Simulation summary

crystal  case  functional  remark  average distance from Nb to its nearest neighbors [Å]  shortest bond length around Nb [Å]  longest bond length around Nb [Å]  Nb off-centering distance [Å]  mean nearest-neighbour distance at the substitution site in the pristine host [Å]
InGaZnO4:Nb (R3m, 11.1% substitution on the Ga site, [Nb] = 1.4×10²¹ cm⁻³)  crystal with Ga and Zn in separate layers, periodic array of neutral dopants, at the undoped r2SCAN lattice, site symmetry m  r2SCAN meta-GGA  not checked against measurements; the cell's shape limits the site symmetry; another form is close in energy, and other methods may prefer it  1.990  1.883  2.073  0.11  1.932